Simulation summary

compound & system & theory & remark & result \\
\hline
the aqueous oxidation of the In-As bond of In(OH)2(H2O)-AsH2 (a cluster model of InAs) by Cl2 & 3 further explicit waters, etchant at 1 mol/L, multistep oxidation & ωB97M-V/C-PCM//B3LYP-D4 & this method missed its lab check; includes the metal's uptake of water; the metal may hold too few waters & Gibbs energy of the first intermediate relative to the separated reactants (with the bond whole and a new group other than water on the metal after the oxidant has split, 25 °C) -260.5 kJ/mol; Gibbs energy of the second intermediate relative to the separated reactants (with the bond whole and a new group other than water on the metal after the oxidant has split, 25 °C) -254.0 kJ/mol \\
solution-phase oxidation by HO2⁻ of the Ge–Si linkage in GeH2F–SiH3 (a cluster mimicking SiGe, with water as solvent) & multistep oxidation in 1 M etchant with 3 extra explicit solvent waters & r²SCAN-D4/SMD//B3LYP-D4 & this method missed its lab check & Gibbs energy of the first intermediate relative to the separated reactants (adduct, 25 °C) 13.3 kJ/mol; Gibbs energy of the second intermediate relative to the separated reactants (with the bond whole, 25 °C) -6.9 kJ/mol; Gibbs energy of the third intermediate relative to the separated reactants (with the bond broken and nothing in its place, 25 °C) -1.5 kJ/mol; Gibbs energy of the fourth transition state relative to the separated reactants (Ge-O forms and O-O breaks, 25 °C) 22.4 kJ/mol; Gibbs energy of the product complex relative to the separated reactants (25 °C) -463.2 kJ/mol \\